First-principles data

Task: estimate the RPBE on r2SCAN geometries result for interstitial Zn in TaN (P-62m) (remark: not checked against measurements; may not be converged with the cell's size; it pushes an atom of N off its site).
Answer: solution energy (against bulk Zn) 7.58 eV

Task: estimate the DFT-r2SCAN result for a Co dopant on a Si site (Co$_{Si}$) in orthorhombic rhodium monosilicide (Pnma) (chemical potentials bounded by the elemental phases or spontaneous vacancy formation, competing compounds not considered) (remark: not checked against measurements).
Answer: solution energy (Rh-rich, Co from bulk Co) 1.06 eV and solution energy (Si-rich, Co from bulk Co) 2.75 eV

Task: estimate the r2SCAN+rVV10 on rescaled r2SCAN geometries result for the bound vacancy–iodine pair in cubic palladium (Fm$\bar{3}$m) (I adjacent to 12 Pd, relative to the vacancy-free host and I2 gas) (remark: not checked against measurements; run without spin, though r2SCAN would give the crystal moments).
Answer: solution energy (without zero-point energy) 0.31 eV and solution energy (with zero-point energy from r2SCAN) 0.32 eV

Task: estimate the HSE06 on r2SCAN geometries result for Co_i in amorphous SrTiO$_{3}$ (q = +1 e, Fermi level in mid-gap, arithmetic mean over the global-minimum sites of the cells) (remark: not checked against measurements; a learned potential made the glass).
Answer: solution energy (against a free Co atom) -3.29 eV

Task: estimate the RPBE on r2SCAN geometries result for interstitial Ni in VN (P-6m2) (remark: not checked against measurements).
Answer: solution energy (against bulk Ni) 7.14 eV

Q: What does DFT-r2SCAN give for a Rh dopant on a Ti site (Rh$_{Ti}$) in hexagonal titanium carbosilicide (P6$_{3}$/mmc) (lowest-energy inequivalent site) (remark: not checked against measurements)?
A: The solution energy (against bulk Rh and bulk Ti) is 2.15 eV.

Task: estimate the PBEsol on r2SCAN geometries result for a Ni dopant on a Zr site (Ni$_{Zr}$) in cubic zirconium(IV) carbide (Fm$\bar{3}$m) (remark: not checked against measurements).
Answer: solution energy (against bulk Ni and bulk Zr) 6.09 eV

Task: estimate the r2SCAN+rVV10 on r2SCAN geometries result for Li_i in amorphous GeSe (q = +1 e, Fermi level in mid-gap, arithmetic mean over the global-minimum sites of the cells) (remark: not checked against measurements; a learned potential made the glass).
Answer: solution energy (against bulk Li) -1.81 eV and solution energy (against a free Li atom) -3.43 eV

Task: estimate the DFT-r2SCAN result for a Ca dopant on a Hf site (Ca$_{Hf}$) in cubic hafnium(IV) carbide (Fm$\bar{3}$m) (remark: not checked against measurements).
Answer: solution energy (against bulk Ca and bulk Hf) 4.58 eV

Q: What does DFT-r2SCAN give for S bound to the Ir vacancy in orthorhombic iridium monosilicide (Pnma) (S adjacent to 4 Si and 1 Ir, including the cost of creating the vacancy, H$_{2}$S as S source with H$_{2}$ as by-product, elemental reservoir for the removed Ir) (remark: not checked against measurements)?
A: The solution energy (without zero-point energy) is 2.67 eV and the solution energy (with zero-point energy) is 2.59 eV.

Q: What does DFT-r2SCAN give for Ca on Al's site in AuAl2 (Fm-3m) (rich limits set by the pure elements or spontaneous vacancies, ignoring other compounds) (remark: not checked against measurements; may not be converged with the cell's size)?
A: The solution energy (Au-rich, Ca from bulk Ca) is 0.09 eV and the solution energy (Al-rich, Ca from bulk Ca) is 0.81 eV.

Q: What does PBEsol on rescaled r2SCAN geometries give for Ar bound to the Si vacancy in orthorhombic titanium monosilicide (Pnma) (Ar surrounded by 5 Ti and 2 Si, including the cost of creating the vacancy, relative to gas-phase Ar and pure elemental Si) (remark: not checked against measurements)?
A: The solution energy (without zero-point energy) is 7.03 eV and the solution energy (with zero-point energy from r2SCAN) is 7.07 eV.

Task: estimate the PBEsol on r2SCAN geometries result for a Mn dopant on a Ti site (Mn$_{Ti}$) in cubic RuTi (Pm$\bar{3}$m) (chemical potentials bounded by the elemental phases or spontaneous vacancy formation, competing compounds not considered) (remark: not checked against measurements; may not be converged with the cell's size).
Answer: solution energy (Ru-rich, Mn from bulk Mn) 0.25 eV and solution energy (Ti-rich, Mn from bulk Mn) 1.76 eV

Q: What does DFT-r2SCAN give for an extra Rh atom in organosilicate glass (SiCOH) with CH2 as a quarter of its bridges (charge +3, Fermi level at mid-gap, mean over cells' lowest sites) (remark: not checked against measurements; the glass is a bond-switching model)?
A: The solution energy (against bulk Rh) is 11.00 eV and the solution energy (against a free Rh atom) is 5.59 eV.

Q: What does DFT-r2SCAN give for an extra Ti atom in amorphous Zr41Si11N48 (relaxed from the largest voids, mean over sites) (remark: not checked against measurements; a learned potential made the glass; an estimate, as the glass settled further at some sites)?
A: The solution energy (against bulk Ti) is -0.39 eV.

Q: What does PBEsol on r2SCAN geometries give for the Zn interstitial (Zn$_{i}$) in tetragonal dititanium nitride (P4$_{2}$/mnm) (remark: not checked against measurements)?
A: The solution energy (against bulk Zn) is 3.81 eV.